Calculated properties

Calculations on the elementary step Al(CH3)3(ads) + ZrBr4(ads) → Al(CH3)3Br(ads) + ZrBr3(ads) on Al-terminated D0_23 ZrAl3(110) with r²SCAN+rVV10//rev-vdW-DF2 (remark: the same calculation in rev-vdW-DF2 missed its lab check; close to its periodic image, so may depend on the cell's size) yield an activation energy Ea (reference: reactants adsorbed separately) of 1.81 eV.
Calculations on NH2NH on Me-amd-precovered Ir(111) (2.5 Me-amd/nm²) (1.61 nm² cell, Me-amd: N,N'-dimethylacetamidinate) with RPBE//rev-vdW-DF2 (remark: the same calculation in rev-vdW-DF2 missed its lab check on clean surfaces) yield a formation energy w.r.t. NH3(g) + H2(g) of 2.00 eV.
With r²SCAN, we obtain for an O atom (bonded to 2 In and 2 Zn; 3.25 Å from the defect) at interstitial H (charge -1; as H on metal; nearest metals Zn at 1.7 Å, In at 1.9 Å, Zn at 2.7 Å, Zn at 2.8 Å and Zn at 3.0 Å) in a-In-Zn-O (cation ratio In:Zn = 1:5) (remark: not checked against measurements; a learned potential made the glass; usually not the lowest form at this charge; includes a lasting rearrangement of the glass; without the cell's charged background, about 0.2 eV higher per unit of positive charge; with the core hole its sign may differ) an initial-state O 1s core-level shift (CLS) from the mean O binding energy in the defect-free film of 0.19 eV and a ΔEB(O 1s, initial state) with respect to the same site in the defect-free cell of 0.03 eV.
With HSE06 on r²SCAN geometries, we obtain for an H atom (neighbours In at 1.81 Å (which has 4 O), In at 1.86 Å (5 O); nearest O at 2.28 and 2.51 Å) at interstitial H (charge -1; as H on metal; nearest metals In at 1.8 Å, In at 1.9 Å, Ga at 2.6 Å, Ga at 3.0 Å and Ga at 3.1 Å) in a-In-Ga-O (cation ratio In:Ga = 1:2) (remark: such values missed their lab check, which had only other elements; a learned potential made the glass; usually not the lowest form at this charge; includes a lasting rearrangement of the glass) a C_Q(²H) of 0.071 MHz and an asymmetry ηQ of the quadrupole coupling tensor of 0.20.
Calculations on Cu grown by thermal ALD on Cu(111) from Cu(hfac)(COD)/N2O (doses: 10 Pa for 2 s then 100 Pa for 10 s, with 5 s purges, cod: 1,5-cyclooctadiene, hfac: hexafluoroacetylacetonate) with a mean-field microkinetic model on rev-vdW-DF2 (worse than guessing on published processes) (remark: this model missed its lab check; the precursor already loosens a ligand as it lands; the model has no sink for the precursor's carbon, so any that stays limits growth; saturation is unsure, as dense layers rebuild the surface; no growth of Cu, with solid C favoured; that may be false, as this functional puts deposition too far uphill) yield a net growth per cycle of copper at a deposition temperature of 100 °C of 0.00 atoms/nm² and a net growth per cycle of copper at a deposition temperature of 200 °C of 0.00 atoms/nm².
Calculations on the band of the bend of CH bonded to two C and two W (mixed with the bend of CH bonded to two C and W; the highest in wavenumber of 5 such; 2 modes per cell) at the reacting site after the step RuCp2 → Ru(C5H5)* + C5H5* on W(110) (clean) (cell area 1.1 nm²) with PBEsol (remark: not checked against measurements; the product may have lower forms) yield an infrared intensity per cell for polarization perpendicular to the surface of 0.1 km/mol.
Calculations on La_Al in ordered AlSb0.75As0.25 [P-43m, cubic] (chemically ordered alloy) with r²SCAN+rVV10 yield a number of singly occupied orbitals in the +1 charge state of 1, a number of singly occupied orbitals in the 0 charge state of 0.0 and an on-site magnetic moment of La in the +1 charge state, integrated over the PAW sphere of 0.06 μB.
With PBEsol, we obtain for the band of the Mo-Cl stretch of Cl bonded to Mo (one mode per cell) at the reacting site after the step MoO2Cl2 → MoOCl2* + O* on bare Al(111) (1.1 nm² cell) (remark: the product may have lower forms) a d_avg of the bonds involved in the stretching mode of 2.380 Å.
With rev-vdW-DF2//r²SCAN+rVV10, we obtain for the etch step (*O)2SiF2 + Cl2(g) → (*O)SiClF2 + *OCl (Cl2 breaking the Si-O back bond; once the site has reacted with 1 HF) on non-crystalline SiO2 with free OH at an areal density of 1.4 nm⁻² (1.45 nm² slab cell, reaction at the Si with starting bonds of 1.58 and 1.58 Å to F and 1.59 and 1.61 Å to O, of which the 1.61 Å one is cleaved) (remark: r2SCAN+rVV10 missed its lab check on barriers; a lower path may exist; one patch of a glass that a learned potential made; one site of one small amorphous model; other bonds change too; the surface is metastable, as it has a lower form) a reaction barrier measured from the adsorbed initial state of 2.53 eV, an ETS (relative to separated reactants) of 2.18 eV, an Ea,rev of 1.72 eV and a largest energy rise from any state to a later one on the reaction profile (overall barrier) of 2.53 eV.
With LDA, we obtain for a bilayer of GaSe-type Ga2SeTe (Se-Ga-Ga-Te from the bottom) sliding from AbbA BaaB to AbbA CbbC stacking (stacking listed bottom to top, anions in uppercase) (remark: not checked against measurements; the LDA lacks long-range dispersion) an interlayer binding energy (in AbbA CbbC stacking) of 9.73 meV/Å².
With scalar-relativistic CCSD(T), we obtain for an isolated pair of neutral Os and Hg atoms (lowest electronic state found, relative to the separate atoms) (remark: not checked against measurements; lacks spin-orbit coupling, which matters here; less sure, as one determinant describes the pair poorly) an interaction energy at a separation of 2 Å of 5.077 eV, an interaction energy at a separation of 2.4 Å of 0.613 eV and an interaction energy at a separation of 2.6 Å of 0.159 eV.
Calculations on Mn_Al in ordered Sc0.125Al0.875N [Cm, monoclinic] (alloy with ordered site occupancy, 2a crystallographic site with 4 adjacent nitrogen atoms, 1.91 Å away on average) with r²SCAN with HSE06 band edges (remark: such peaks were too low in GaN; this method missed its lab check on levels) yield a luminescence peak if a centre of charge 0 captures an electron radiatively of 1.99 eV.